According to vdW-DF2, SiMe3(OEt) adsorbed on bare β-Mo2N(001) (0.69 intact molecules per nm²) (remark: the surface is metastable, as it has a lower form) has a shortest bond from adsorbate O to surface Mo of 2.52 Å.
At the r2SCAN+rVV10 level, the HCOOH adsorption complex on clean Mo(110) (0.89 intact molecules per nm²) shows a shortest bond from adsorbate O to surface Mo of 2.13 Å, a shortest bond from adsorbate C to surface Mo of 2.20 Å, a largest change in C-O bond length on adsorption of 0.215 Å, a largest change in C-H bond length on adsorption of -0.004 Å and a largest change in O-H bond length on adsorption of 0.001 Å.